Simulation summary

1. nitrided SiO2 on the (0001) and (000-1) faces of 4H-SiC, Si atom (bonded to 4 C at 1.84 to 1.98 Å; 0.8 Å into the 4H-SiC from the interface at the Si face (0001) of 4H-SiC) in a stack: PBEsol ΔSCF on HSE06 geometries (remark: atoms' shifts narrowly missed their lab check; one small model of the interface; the frozen core made Si's shifts 12% too large in test molecules) core-level Si 2p binding-energy shift (relative to the mean line inside the 4H-SiC) 0.03 eV, initial-state part of the Si 2p shift (relative to the mean line inside the 4H-SiC) 0.01 eV, final-state (screening) part of the Si 2p shift (relative to the mean line inside the 4H-SiC) 0.02 eV